With HISS, we obtain for the (101) surface of Co2PtAl3 in P4/mmm (10.7 Å film) a work function of 3.72 eV.
With LDA, we obtain for a (110)-oriented TiCo2Si surface in #225 (8.0 Å film) a work function of 4.65 eV.
With PBEsol, we obtain for a (001) film of Rb (about 11 Å thick, with Cs for the outermost Rb) a work function of 2.02 eV.
With HSE06, we obtain for a (010) film of W4B3 (about 8 Å thick) a work function of 4.68 eV.
With PBEsol, we obtain for a (010)-oriented Mn5FeCo6 surface in #65 (6.0 Å film) a work function of 4.82 eV.
Calculations on a (010)-oriented NbCoP surface in #62 (5.4 Å film) with HISS yield a work function of 4.46 eV.
With HSE06, we obtain for the I_Te defect (site 2 of 4) in a sheet of TaMoTe4 (1 in 24) (remark: doubtful) a work function of 5.05 eV.
Calculations on a (001)-oriented TaNb6Mo2 surface in #12 (9.2 Å film) with PBEsol yield a work function of 3.77 eV.
With BEEF-vdW, we obtain for a (10-10) slab of Sc6Zr2Ag (about 15 Å thick (on the ordered crystal's own axes)) a work function of 3.79 eV.
With r2SCAN, we obtain for a (001)-oriented NpB12 surface in #225 (7.4 Å film) a work function of 5.22 eV.
Calculations on the (0001) surface of Mg3YZn3 in P63/m (6.8 Å film) with r2SCAN-L yield a work function of 3.80 eV.
Calculations on the (110) surface of RuB2 in Pmmn (4.9 Å film) with BLYP yield a work function of 4.76 eV.
With HSE12s, we obtain for a (001)-oriented Ti5Ir6Zn surface in #71 (12.3 Å film) a work function of 4.70 eV.
Calculations on a (101)-oriented MgScNi surface in #123 (9.1 Å film) with LDA yield a work function of 3.62 eV.
With HSE06, we obtain for the (11-20) surface of V2Fe in P-3m1 (8.1 Å film) a work function of 4.82 eV.
With PBEsol, we obtain for a (11-20)-oriented IrAg2CuAl4 surface in #156 (4.2 Å film) a work function of 4.53 eV.
Calculations on the (10-10) surface of NiGe in P6/mmm (14.3 Å film) with r2SCAN yield a work function of 4.67 eV.
Calculations on a (110)-oriented AuO surface in #14 (14.0 Å film) with PBEsol yield a work function of 6.32 eV.
Calculations on a (11-20)-oriented UPt surface in #166 (7.1 Å film) with PBEsol yield a work function of 3.66 eV.
Calculations on the (110) surface of W5Ir4Ni in P4/mmm (7.7 Å film) with HSE06 yield a work function of 4.80 eV.
Calculations on the (10-10) surface of PtAs in P63/mmc (13.4 Å film) with HSE06 yield a work function of 4.91 eV.
With r2SCAN, we obtain for a (001)-oriented Nb5C2 surface in #15 (13.6 Å film) a work function of 3.40 eV.
With optPBE-vdW, we obtain for a (110)-oriented Sc2PtSn surface in #123 (4.6 Å film) a work function of 3.92 eV.
With r2SCAN, we obtain for the (010) surface of CuInGa3 in P21/m (7.8 Å film) a work function of 4.33 eV.